Calculated properties

PBEsol ΔSCF on r2SCAN+rVV10 geometries run on β-Si3N4(0001) with 6.0 F and 6.0 NH per nm², Al atom (in C4H10Al; bonded to 2 C, and to 2 F of the surface) of reacted AlEt3 (split into C4H10AlF (with F from the slab, on F) and C2H5 (on Si)), coverage 0.67 per nm² (remark: its lab check passed, but had no case like this; its calibration, in a metal, may not carry over; other products may be lower) finished: Al 2p3/2 binding energy (referenced to the vacuum level of the adsorbate-free surface, calibrated to one measured line) = 78.75 eV
HSE06 ΔSCF on r2SCAN+rVV10 geometries run on chlorinated α-Al2O3 (0001), terminal Cl at 5.1 nm⁻², bridging OH at 5.1 nm⁻², surface Al atom (bonded to 3 O and 2 Cl; 1.9 Å below the adsorbate-free surface's top heavy atom) beside the adsorbed product of the step O-H* + Zr(NMe2)4 → O-Zr(NMe2)3* + HNMe2, coverage 0.73 per nm² (remark: its lab check passed, but had no case like this; its calibration, in a metal, may not carry over; the product may have lower forms) finished: Al 2p3/2 binding energy (referenced to the vacuum level of the adsorbate-free surface, calibrated to one measured line) = 81.38 eV
r2SCAN ΔSCF on r2SCAN+rVV10 geometries run on AlN(0001) with 75% F coverage relative to the top-layer Al sites, surface Al atom (bonded to 3 N, and to Cl of the adsorbate; 1.8 Å below the adsorbate-free surface's top heavy atom) beside intact adsorbed SiMe3Cl, coverage 1.00 per nm² (remark: its lab check passed, but had no case like this; the slab has an unscreened polarization field; the slab's own field lowers the top's lines by roughly 0.55 eV against the substrate's; its calibration, in a metal, may not carry over; at best metastable, as a reacted form is lower; a bond of the surface opens) finished: Al 2p3/2 binding energy (referenced to the vacuum level of the adsorbate-free surface, calibrated to one measured line) = 80.52 eV
PBEsol ΔSCF on r2SCAN+rVV10 geometries run on bare Al(111), surface Al atom (bonded to 7 Al, and to C of the adsorbate; 0.3 Å above the adsorbate-free surface's top heavy atom) beside the adsorbed product of the step CoCp2 → Co(C5H5)* + C5H5*, coverage 0.91 per nm² (remark: its lab check passed, but had no case like this; the product may have lower forms) finished: BE(Al 2p3/2) relative to the Fermi edge with single-line experimental calibration = 73.02 eV, Al 2p3/2 binding energy shift relative to the substrate peak = 0.38 eV